First-principles data

MnSrSi, (100)-oriented film, approximately 10 Å thick, indexed in the unit cell of the ordered structure
functional: r²SCAN
density of states within about 0.2 eV of the Fermi level: 0.509 states/eV per atom
spin polarisation near the Fermi level: -9.94 %
largest spin moment on one atom: 2.975 μB

cubic Zn2Ni6C (#225), (111) facet, 4.2 Å thick layer
functional: r²SCAN
density of states within about 0.2 eV of the Fermi level: 0.782 states/eV per atom

Ta3WMo2, (100) film, about 9 Å thick (on the ordered crystal's own axes), with Nb for the outermost Mo
functional: HSE06
remark: doubtful
density of states within about 0.2 eV of the Fermi level: 0.693 states/eV per atom

hexagonal Ga3In2NiY3 (#189)
functional: PBEsol
density of states within about 0.2 eV of the Fermi level: 0.408 states/eV per atom
shear modulus (Hill average): 44.47 GPa
Young's modulus (Hill average): 112.0 GPa
elastic constant C11: 115.4 GPa
elastic constant C12: 57.61 GPa
elastic constant C13: 54.59 GPa

HfZrZn4 (Immm), (100) surface, 6.4 Å film
functional: HSE06
density of states within about 0.2 eV of the Fermi level: 0.737 states/eV per atom

tetragonal Al2ZrSi (#139)
functional: MS-PBEl
density of states within about 0.2 eV of the Fermi level: 0.410 states/eV per atom
mean Fermi velocity: 5.270 10⁵ m/s

hexagonal Zn3PdPt2Zr3 (#189)
functional: PBEsol
density of states within about 0.2 eV of the Fermi level: 0.627 states/eV per atom
shear modulus (Hill average): 41.78 GPa
Young's modulus (Hill average): 114.9 GPa
elastic constant C11: 227.2 GPa
elastic constant C12: 122.8 GPa
elastic constant C13: 143.8 GPa

monoclinic Cu2Au4Sr3 (#12), (110) facet, 8.3 Å thick layer
functional: HSE06
density of states within about 0.2 eV of the Fermi level: 0.335 states/eV per atom